Me-amd adlayer on Cu(111), 1.41 nm² cell, Me-amd: N,N'-dimethylacetamidinate / rev-vdW-DF2 / work function at a coverage of 0.7 per nm²: 4.21 eV / Bader net charge per adsorbed species (mean) at 0.7/nm²: -0.42 e / work function at a coverage of 1.4 per nm²: 3.61 eV / Bader net charge per adsorbed species (mean) at 1.4/nm²: -0.47 e / work function at a coverage of 2.1 per nm²: 3.35 eV / Bader net charge per adsorbed species (mean) at 2.1/nm²: -0.49 e
the reaction SiH3SiH2SiH2* → SiH3SiH2* + SiH2* on Si-terminated PtSi(011) (axes b < a < c) / optB88-vdW//rev-vdW-DF2 (remark: not checked against measurements) / ΔE_rxn (species adsorbed separately): -0.41 eV
clean (0001)-oriented α-Al2O3 surface, surface Al atom (bonded to 5 O; 1.5 Å below the adsorbate-free surface's top heavy atom; one of 2 alike) beside reacted SiHCl3 (split into Cl2HSi (on Al and O) and Cl (on Al)), coverage 0.73 per nm² / r²SCAN+rVV10 (remark: other products may be lower) / d_min(Al–O): 1.78 Å / longest Al–O bond length: 1.89 Å
isolated Ru atom on substrate-free 1H-MoS2 single layer with two side-by-side through-thickness S divacancies, where it lands / r²SCAN+rVV10 (remark: this method missed its lab check) / distance from the sheet's mid-plane: 1.75 Å
m-HfO2, P-on-O substitution, charge -1, at a 3-fold site of O, C1 symmetry, atom: the defect's P, with 4 Hf and 7 O as neighbours / HSE06 at r²SCAN's lattice / highest local vibrational mode (LVM) frequency with only this atom allowed to move: 525 1/cm
Au2Y3 (P4/mbm, no. 127), r2SCAN structure / HSE06 + Boltzmann transport with a constant mean free path (remark: the same calculation in r2SCAN missed its lab check) / 295 K ordinary Hall coeff. (low field, B along a, − for electrons, + for holes): -0.381 ×10⁻¹⁰ m³/C / 295 K low-field ordinary Hall coefficient (B along c, electrons negative, holes positive): 14.5 ×10⁻¹⁰ m³/C / 295 K ordinary Hall coeff. (low field, avg. over directions, − for electrons, + for holes): 4.58 ×10⁻¹⁰ m³/C
the reaction SiIN(CH3)2* → SiN(CH3)2* + I* on Si-terminated TaSi2(10-12) / harmonic transition-state theory on RPBE//rev-vdW-DF2 / log10(k1/s⁻¹), forward step, T = 200 °C: 10.5 / log10(k1/s⁻¹), forward step, T = 300 °C: 10.9 / log10(k1/s⁻¹), forward step, T = 400 °C: 11.3
tetragonal (P42/nmc) HfO2 with Ce on 6.25% of the cation sites, clamped to the polar phase's (111) plane at +2% biaxial strain, in its own lowest orientation, one quasi-random Hf30Ce2O64 cell / r²SCAN+rVV10 (remark: not checked against measurements; the tetragonal cell is distorted, and is tetragonal only on average) / theoretical energy gap (counting any defect levels): 2.5 eV
perovskite SrTiO3 with 1 In for Ti and 1 Ta for Ti in 8 formula units, lowest arrangement found, stress-free, space group P1 / PBEsol (remark: not checked against measurements; functionals give different space groups) / lowest zone-centre optical mode frequency (40-atom cell, LO–TO splitting neglected): 36 1/cm / frequency of the hardest optical Γ mode in the 40-atom cell with no LO-TO correction: 840 1/cm
diffusion of the Ni vacancy in bulk NiSi2 / PBEsol (remark: the same calculation in r2SCAN missed its lab check) / migration energy: 2.14 eV
unmodified tungsten (110), ordered monolayer of the alcohol C12H26O (R-OH → RO* + ½ H2, R = dodecyl) / r²SCAN+rVV10 on rev-vdW-DF2 geometries (remark: not checked against measurements; a small difference, which magnifies errors) / ΔE per added molecule (3.54 → 4.04 molecules/nm², ΔE < 0 favorable): -2.2 eV / ΔE per added molecule (4.04 → 4.72 molecules/nm², ΔE < 0 favorable): -2.3 eV
4H-SiC(0001) slab with every top-layer silicon atom terminated by one OH group, reaction O-H* + SiMe3(NMe2) → O-SiMe3* + HNMe2 (SiMe3(NMe2) = (dimethylamino)trimethylsilane), 0.98 nm² cell, gas at 10 Pa / transition-state theory on r²SCAN+rVV10 (remark: this method missed its lab check on sticking probabilities; a higher saddle may lie on the way; on the hexagonally stacked one of this polytype's two terraces) / log₁₀ of the net reaction rate per surface site (s⁻¹) at 150 °C, side reactions ignored: -18.7 / log₁₀ of the net reaction rate per surface site (s⁻¹) at 250 °C, side reactions ignored: -16.1 / log₁₀ of the net reaction rate per surface site (s⁻¹) at 350 °C, side reactions ignored: -14.4 / log₁₀ of the net reaction rate per surface site (s⁻¹) at 450 °C, side reactions ignored: -13.1
amorphous InGaZnO4 of low density (5.24 g/cm³), O atom (bonded to 2 In and 2 Zn; 2.54 Å from the defect) at an O vacancy (charge +2; the missing O was bonded to 1 In, 1 Ga and 1 Zn; nearest metals In at 2.2 Å, Zn at 2.7 Å, Ga at 2.8 Å, Zn at 3.0 Å and Zn at 3.2 Å) / r²SCAN (remark: not checked against measurements; a learned potential made the glass; without the cell's charged background, about 0.2 eV higher per unit of positive charge; with the core hole its sign may differ) / ΔEB(O 1s, initial state) with respect to the pristine-film O average: 0.26 eV / initial-state chemical shift of the O 1s XPS binding energy from the same atom's defect-free value: 0.46 eV
surface reaction CH3C(C)CCH3(ads) + O(ads) → CH3C(C)CCH2(ads) + OH(ads) on Ru(0001) / rev-vdW-DF2 (remark: this method missed its lab check) / activation barrier with respect to the separately adsorbed reactants: 1.35 eV
CoSi2(111) (bare, Si-Co-Si termination), C atom (in C3H9Si; bonded to 3 H and Si; one of 3 alike) of reacted SiHMe3 (split into C3H9Si (on Co) and H (on Co and Si)), coverage 0.91 per nm² / RPBE ΔSCF on r²SCAN+rVV10 geometries (remark: not checked against measurements; other products may be lower) / core-level C 1s binding-energy shift (relative to C bonded to 3 H and Si in gaseous SiHMe3, after adding the adsorbate-free surface's work function): -1.72 eV
gas-phase electron-impact dissociative ionization e + WF4Cl → WF4⁺ + Cl + 2e / B2GP-PLYP-D3(BJ)//ωB97X-D3(BJ) (remark: not checked against measurements) / thermodynamic threshold energy at 0 K: 12.22 eV